With HISS, we obtain for a V_O + NH complex near the a-SiO2/a-InGaZnO4 interface (2.2 Å into the amorphous InGaZnO4 from interface 1) (remark: one site in one model; the passivant doesn't stay bonded at the defect; includes a wider rearrangement of the stack; an unsure charge correction; the same calculation in HSE06 missed its lab check) an E(+5/0) − E_V, with E_V of amorphous InGaZnO4 of 2.06 eV.